Computed values

We ran PBE on the BiYBa(001) surface [#139] and found that its surface formation energy is 0.22 J/m^2.
When the Ni3Sb2Se2(0001) surface [#166] (spin-restricted) is calculated with r2SCAN, the surface formation energy is 0.07 J/m^2.
When the CuAu-type CdPd(101) surface is calculated with PBE, the surface formation energy is 0.91 J/m^2.
We ran r2SCAN on the (11-20) surface of Pt5Sn [P-62m] and found that its surface formation energy is 1.36 J/m^2.
When the Mo3Zr(110) surface [#223] (alternative termination) is calculated with r2SCAN, the surface formation energy is 2.46 J/m^2.
We ran PBE on the (110) face of lutetium monosilicide (LuSi) [#62] and found that its surface formation energy is 1.32 J/m^2.
We ran r2SCAN+rVV10 on the (110) face of cesium sulfide (Cs2S) [#225] and found that its surface formation energy is 0.28 J/m^2.
We ran r2SCAN on the GaLiSi2N4(102) surface [#121] and found that its surface formation energy is 2.22 J/m^2.
We ran r2SCAN+rVV10 on the PtPdCsGe2(001) surface [#107] (alternative termination) and found that its surface formation energy is 0.53 J/m^2.
When the AuPd3H2(021) surface [#65] is calculated with r2SCAN+rVV10, the surface formation energy is 1.14 J/m^2.
We ran r2SCAN on the Au3Mg(116) surface [#139] and found that its surface formation energy is 1.00 J/m^2.
When the TaNaN2(10-17) surface [#166] is calculated with r2SCAN, the surface formation energy is 1.06 J/m^2.
We ran r2SCAN on the (113) surface of Pd5GaP [P4/mmm] and found that its surface formation energy is 1.52 J/m^2.
When the AlGaCu(0001) surface [#166] is calculated with r2SCAN, the surface formation energy is 0.99 J/m^2.
When the Sn3Y5(0001) surface [#193] (alternative termination) is calculated with r2SCAN, the surface formation energy is 1.07 J/m^2.
We ran PBE on the B2 IrSc(110) surface [#221] and found that its surface formation energy is 1.86 J/m^2.
When the Al2Ba(111) surface [#227] is calculated with r2SCAN, the surface formation energy is 0.48 J/m^2.
We ran r2SCAN on the Pt2BaAs2(113) surface [#123] and found that its surface formation energy is 0.44 J/m^2.
When the (001) face of natrite (sodium carbonate) (alternative termination) is calculated with r2SCAN+rVV10 (remark: may be polar), the surface formation energy is 1.05 J/m^2.
We ran r2SCAN on the (210) surface of A15 Mo3Ge [Pm-3n] and found that its surface formation energy is 2.68 J/m^2.
When the (110) surface of VW [Cmmm] is calculated with r2SCAN+rVV10, the surface formation energy is 3.83 J/m^2.
When the In2PtLi(111) surface [#225] is calculated with r2SCAN, the surface formation energy is 0.77 J/m^2.
We ran r2SCAN+rVV10 on the HgNi2Ac2(041) surface [#65] (spin-restricted) and found that its surface formation energy is 0.95 J/m^2.
When the NbAsSeS(0001) surface [#166] is calculated with r2SCAN, the surface formation energy is 0.05 J/m^2.